DFT results

At the r²SCAN+U level, rhombohedral Rb2Ni(CO3)2 (R-3m) shows a formation energy of -1.7 eV per atom.
According to r²SCAN, tetragonal Y4IrAu3 (P4/mmm) has a D(E_F) of 0.59 per eV per atom.
At the r²SCAN+rVV10 level, rhombohedral PmBr2F (R3m) shows a m*_DOS (electrons) of 1.1 m₀, a CB effective density of states at 300 K of 2.8e+19 cm^-3, a CB1–CB2 separation of 1.10 eV, an effective hole mass of 1.1 m₀, a valence-band density-of-states effective mass of 1.6 m₀ and an effective density of states at the valence band edge at 300 K of 5.1e+19 cm^-3.
At the r²SCAN level, tetragonal NpRh2Ge2 (I4/mmm) shows a free-carrier plasma energy without interband screening of 3.76 eV, a smallest eigenvalue of the unscreened plasma frequency tensor of 3.08 eV, a lowest plasmon frequency of 14.76 eV, an absorptance averaged over the solar spectrum in the opaque limit of 47 %, a T_vis of a 10 nm film of 30 % and an energy width ΔE of the hyperbolic window of 0.00 eV.
At the r²SCAN shifted to the HSE06 gap level, MgVAsO6 (P-31c) shows a RI at 589 nm (polarization ⊥ c) of 2.54 and a refractive index n_c at 589 nm of 2.28.
According to r²SCAN, Cu4Ag (Pmmn) has an imaginary part of the interband dielectric function at 0.5 eV of 30, an imaginary part of the interband dielectric function at 0.75 eV of 16, an imaginary part of the interband dielectric function at 1 eV of 5.3, an imaginary part of the interband dielectric function at 1.25 eV of 2.2, an imaginary part of the interband dielectric function at 1.5 eV of 1.6 and an imaginary part of the interband dielectric function at 2 eV of 6.4.
According to r²SCAN, Sm-type Y (R-3m) has an imaginary part of the interband dielectric function at 0.5 eV of 39, an imaginary part of the interband dielectric function at 0.75 eV of 33, an imaginary part of the interband dielectric function at 1 eV of 24, an imaginary part of the interband dielectric function at 1.25 eV of 24, an imaginary part of the interband dielectric function at 1.5 eV of 26 and an imaginary part of the interband dielectric function at 2 eV of 17.
At the r²SCAN level, Ga-1212 Sr2EuCu2GaO7 shows a m_h* along b of 0.39 m₀ and a hole effective mass along c of 0.61 m₀.
According to HSE06, rhombohedral Ba4N2ClF (R-3m) has a calculated band gap of 1.9 eV.
According to r²SCAN, monoclinic Li2PbMg3O6 (C2/m) has a hole effective mass at 6 degrees from the crystallographic a direction of 1.8 m₀, a m_h* along b of 2.1 m₀ and an effective hole mass along a direction tilted 6° from the normal to the a–b plane of 4.6 m₀.
At the r²SCAN level, Zr2CoAl3 (P63/mmc) shows a D(E_F) of 0.41 per eV per atom.
According to HSE06, orthorhombic CaZnHf2N4 (Cmcm) has a calculated band gap of 1.6 eV.